DFT results

* an isolated pair of neutral Al and V atoms, lowest electronic state found, relative to the separate atoms: scalar-relativistic CCSD(T) (remark: not checked against measurements) interaction energy (1 Å apart) 67.75 eV, interaction energy (1.1 Å apart) 42.52 eV, interaction energy (1.2 Å apart) 27.32 eV, interaction energy (1.3 Å apart) 18.07 eV, interaction energy (1.4 Å apart) 11.86 eV, interaction energy (1.5 Å apart) 8.106 eV
* a-Ga2O3, Ga atom (neighbours O at 1.78, 1.88 and 1.93 Å; nearest metal Ga at 2.97 Å; 1.7 Å from the defect) with the most spin in its sphere at an O vacancy (charge +1; the missing O was bonded to 4 Ga; nearest metals Ga at 1.7 Å, Ga at 2.1 Å, Ga at 2.2 Å, Ga at 2.3 Å and Ga at 3.3 Å): HSE06 on r2SCAN geometries (remark: not checked against measurements; a learned potential made the glass; this method's Ga and In couplings were 30 to 70% too small in two measured radicals; the isotropic part lacks core polarization; this form is never the stable one in HSE06) isotropic ⁶⁹Ga hyperfine coupling 2678 MHz, principal ⁶⁹Ga hyperfine value (smallest in size) 2597 MHz, principal ⁶⁹Ga hyperfine value (middle in size) 2598 MHz, principal ⁶⁹Ga hyperfine value (largest in size) 2837 MHz
* OH-terminated m-HfO2(-111) (terminal OH: 2.3 nm⁻², bridging OH: 2.3 nm⁻²), surface Hf atom (bonded to 6 O, and to C of the adsorbate; 1.6 Å below the adsorbate-free surface's top heavy atom) beside intact adsorbed hexafluorobutadiene, at a coverage of 0.76/nm²: r2SCAN ΔSCF on r2SCAN+rVV10 geometries (remark: its lab check passed, but had no case like this; its calibration, in a metal, may not carry over; a bond of the surface opens; less sure for a transition metal in a compound) core-level Hf 4f7/2 binding energy (from the vacuum level of the adsorbate-free surface, calibrated to one measured line) 21.03 eV
* conversion of surface-bound Me-amd and H2O into surface-bound HMe-amd and OH on ruthenium (0001), HMe-amd: N,N'-dimethylacetamidine, Me-amd: N,N'-dimethylacetamidinate: harmonic transition-state theory on RPBE//rev-vdW-DF2 log10 of the forward rate constant in s⁻¹ (200 °C, per site at unit coverages) 6.6, log10 of the forward rate constant in s⁻¹ (300 °C, per site at unit coverages) 7.2, log10 of the forward rate constant in s⁻¹ (400 °C, per site at unit coverages) 7.7, log10 of the backward rate constant in s⁻¹ (300 °C, per site at unit coverages) 11.0
* individual Cu atom on an uncovered GaAs(110) substrate: transition-state theory on HSE06//r2SCAN+rVV10 with r2SCAN+rVV10's prefactor (remark: the same calculation in r2SCAN+rVV10 missed its lab check on barriers; the adatom is metastable, as it's lower once it enters or rearranges the surface) rate per path of hopping in the easiest direction (25 °C) 3.5e+10 s⁻¹, rate per path of hopping in the easiest direction (100 °C) 8.1e+10 s⁻¹
* gas-phase dissociation SiMe2(OiPr) → SiMe(OiPr) + CH3: r2SCAN-D4//ωB97X-D3(BJ) (remark: not checked against measurements) bond dissociation energy at 0 K 2.28 eV
* hydroxylated α-Al2O3(0001) with 15.3 bridging OH/nm², reaction Ru(chd)(CO)3 → Ru(chd)(CO)2* + CO (neutral ligand's displacement; chd = 1,3-cyclohexadiene), surface supercell of 1.37 nm²: transition-state theory on r2SCAN+rVV10 (remark: not checked against measurements; a higher saddle may lie on the way; a lower path may exist; the saddle may be that of another motion) log10 of the rate constant of crossing the barrier in s⁻¹ (from the adsorbed state, 100 °C) -12.4, log10 of the rate constant of crossing the barrier in s⁻¹ (from the adsorbed state, 200 °C) -6.9, log10 of the rate constant of crossing the barrier in s⁻¹ (from the adsorbed state, 300 °C) -3.3, log10 of the rate constant of crossing the barrier in s⁻¹ (from the adsorbed state, 400 °C) -0.8
* an intermediate of the gas-phase ligand exchange WOF4 + AlH3 → WH(O)F3 + AlH2F, singlet, with both the old and the new bonds: PBE0-D3(BJ)//ωB97X-D3(BJ) (ωB97X-V for some structures) (remark: not checked against measurements) enthalpy at 298 K relative to the separated reactants -123.7 kJ/mol